Ta3NbV2C6 (space group P3m1), neutral C vacancy (site 6 of 6), 48-atom cell by MS-PBEl → density of states within about 0.4 eV of the Fermi energy 0.377 states/eV per atom
Co8PdS8 (space group I4/mmm, No. 139), Sn_Co center, substituted fraction x = 1/16 by MACE-MPA-0 (machine-learned potential) → ΔE_sub 2.23 eV
GaAl3PAs3 (space group P3m1, No. 156), Ge_P center, substituted fraction x = 1/4 by HSE06 → calculated largest energy gap near the Fermi level 1.717 eV, calculated HOMO-LUMO energy gap ΔEHL 0.000 eV
CsK3Na4Se2Te2 (space group I4mm, No. 107) by rev-vdW-DF2 → effective mass of electrons 0.23 mₑ